First-principles data

OI-TiO2 (space group Pbca), (111) surface
functional: r2SCAN
valence band maximum below the vacuum level: 7.38 eV
measured: TiO2 (phase not stated): ionisation energy = 7.3 eV

Li2Ga2TiGeO8 (space group P2221), (110) surface
functional: r2SCAN
valence band maximum below the vacuum level: 7.02 eV

tetragonal O2 Zr1 (101) (space group P42/nmc)
functional: r2SCAN
valence band maximum below the vacuum level: 7.26 eV

rhombohedral Li1 O2 Sc1 (0001) (space group R-3m)
functional: r2SCAN
valence band maximum below the vacuum level: 4.47 eV

BeCdSn2As4 (space group I-42m), (102) surface
functional: r2SCAN+rVV10
valence band maximum below the vacuum level: 5.21 eV

tetragonal B1 Cu1 O2 (102) (space group I-42d)
functional: r2SCAN+U
valence band maximum below the vacuum level: 5.23 eV

monoclinic K1 O12 P3 Th2 (20-1) (space group C2/c)
functional: r2SCAN
valence band maximum below the vacuum level: 7.24 eV

monoclinic F1 Mg1 O4 Si1 Y1 (100) (space group C2/c)
functional: r2SCAN+rVV10
valence band maximum below the vacuum level: 6.93 eV

cubic N6 Ti3 W1 (111) (space group Ia-3)
functional: r2SCAN
valence band maximum below the vacuum level: 5.95 eV

trigonal Al3 Lu1 Te6 (3-1-21) (space group P-31c)
functional: r2SCAN+rVV10
valence band maximum below the vacuum level: 5.78 eV

tetragonal Ba3 Ge1 O5 (100) (space group P4/ncc)
functional: r2SCAN
valence band maximum below the vacuum level: 3.39 eV

KCa2Ta3O10 (space group P21/m), (001) surface
functional: r2SCAN
valence band maximum below the vacuum level: 5.59 eV

tetragonal O1 P2 Sr3 (100) (space group P4/mbm)
functional: r2SCAN
valence band maximum below the vacuum level: 2.38 eV

rhombohedral Ag1 Mo2 Na3 O8 (01-12) (space group R-3m)
functional: r2SCAN
valence band maximum below the vacuum level: 5.40 eV

tetragonal Hf1 Mg1 O4 Zn1 (110) (space group P4122)
functional: r2SCAN
valence band maximum below the vacuum level: 5.94 eV

rhombohedral Cs3 Cu3 O8 Sb2 (0001) (space group R-3m)
functional: r2SCAN
valence band maximum below the vacuum level: 4.91 eV